Calculated properties

According to r2SCAN+rVV10, SiF4 adsorbed on Mo(110), with half a layer of O in threefold hollows (2×1) (coverage 0.89 per nm², intact) (remark: partly dissociated, with a bond stretched by over 18%; at best metastable, as a reacted form is lower in r2SCAN+rVV10) has a shortest bond from adsorbate F to surface Mo of 2.10 Å, a shortest bond from adsorbate Si to surface O of 1.72 Å and a largest adsorption-induced change in Si-F bond length of 0.347 Å.